Computed values

## orthorhombic Ni3CuIr4 (space group Pmm2)
DFT-PBEsol results
electronic density of states near the Fermi level (within about 0.4 eV): 1.267 states/eV per atom
energy relative to the ordered Fmm2 structure: 0.001 meV/atom

## orthorhombic PtZrSb (space group Pnma)
DFT (LDA) results
electronic density of states near the Fermi level (within about 0.4 eV): 0.582 states/eV per atom

## tetragonal CrRb2Cl2Br2 (space group I4/mmm), no spin
AM05 results
electronic density of states near the Fermi level (within about 0.4 eV): 1.010 states/eV per atom

## Nb2W3TiC6 (space group P4mm)
DFT-r2SCAN results
electronic density of states near the Fermi level (within about 0.4 eV): 0.404 states/eV per atom

## orthorhombic CdZnHfMg (space group Pmmm)
SG4 results
electronic density of states near the Fermi level (within about 0.4 eV): 0.429 states/eV per atom

## tetragonal Pd9Mn7 (space group I4/mmm)
DFT-HSE06 results
electronic density of states near the Fermi level (within about 0.4 eV): 0.190 states/eV per atom
spin polarization near the Fermi level: 12.99 %
largest single-site spin moment (m_max): 4.532 Bohr magnetons

## monoclinic Cu2ScHfSi2 (space group P2_1/m)
SG4 results
electronic density of states near the Fermi level (within about 0.4 eV): 0.446 states/eV per atom

## NiSi2P3 (space group Cm), Cm order
DFT-HSE06 results
electronic density of states near the Fermi level (within about 0.4 eV): 0.198 states/eV per atom

## RhSn2 (space group Cmce)
DFT-PBEsol results
electronic density of states near the Fermi level (within about 0.4 eV): 0.379 states/eV per atom

## tetragonal CuPdNi2Mn2 (space group I4/mmm), I4/mmm order with 67% unlike pairs
DFT-r2SCAN results
electronic density of states near the Fermi level (within about 0.4 eV): 0.402 states/eV per atom
spin polarization near the Fermi level: -24.80 %
largest single-site spin moment (m_max): 3.876 Bohr magnetons

## cubic Cu6GeO8 (space group Fm-3m), at 6 GPa
LAK results
electronic density of states near the Fermi level (within about 0.4 eV): 0.417 states/eV per atom

## TiWS2Se2 (space group P-3m1), +1% biaxial strain in the (0001) plane
OFR2 results
electronic density of states near the Fermi level (within about 0.4 eV): 0.272 states/eV per atom

## trigonal Sn3VS7Se (space group P3m1)
DFT (LDA) results
electronic density of states near the Fermi level (within about 0.4 eV): 0.315 states/eV per atom
spin polarization near the Fermi level: 69.53 %
largest single-site spin moment (m_max): 1.594 Bohr magnetons

## trigonal ZrPt3TeSe7 (space group P3m1), +3% uniaxial strain along [11-20], other dimensions held
HSE06+D3(BJ) results
electronic density of states near the Fermi level (within about 0.4 eV): 0.150 states/eV per atom

## rhombohedral SnIn3Sc3Se8 (space group R-3m), at 4 GPa
DFT-PBEsol results
electronic density of states near the Fermi level (within about 0.4 eV): 0.281 states/eV per atom

## La2CuO4 (space group Cmce), +2.25% shear strain between [001] and [100]
AM05 results
electronic density of states near the Fermi level (within about 0.4 eV): 0.167 states/eV per atom

## triclinic CuPS3 (space group P-1)
DFT-PBEsol results
electronic density of states near the Fermi level (within about 0.4 eV): 0.284 states/eV per atom
E_rel (reference: C2/m ordering, 57% unlike pairs): 97.18 meV/atom

## triclinic C8H8O2Te2 (space group P-1), at 6 GPa
r²SCAN+D3(BJ) results
electronic density of states near the Fermi level (within about 0.4 eV): 0.080 states/eV per atom

## monoclinic Y2CaSrO8 (space group Cm)
DFT (LDA) results
electronic density of states near the Fermi level (within about 0.4 eV): 0.921 states/eV per atom

## C4N5Se3 (space group P-1)
DFT-r2SCAN results
electronic density of states near the Fermi level (within about 0.4 eV): 0.186 states/eV per atom

## cubic Co2O3 (space group Ia-3), on the lattice of Mn2O3
AM05 results
electronic density of states near the Fermi level (within about 0.4 eV): 1.060 states/eV per atom
spin polarization near the Fermi level: -49.47 %
largest single-site spin moment (m_max): 1.680 Bohr magnetons

## Ta4Te7S (space group Pm), +1.5% biaxial strain in the (001) plane
rev-vdW-DF2 results
electronic density of states near the Fermi level (within about 0.4 eV): 0.555 states/eV per atom
strain-induced change in total energy: 4.799 meV/atom
half-trace of the in-plane stress tensor (compression negative): 1.983 GPa

## hexagonal Mo2NbSnS8 (space group P-6m2)
GFN1-xTB (tight binding) results
electronic density of states near the Fermi level (within about 0.4 eV): 0.266 states/eV per atom

## orthorhombic VTiO4 (space group Pmc2_1), +1.5% biaxial strain in the (001) plane
BLYP results
electronic density of states near the Fermi level (within about 0.4 eV): 0.210 states/eV per atom
spin polarization near the Fermi level: 77.53 %
largest single-site spin moment (m_max): 0.987 Bohr magnetons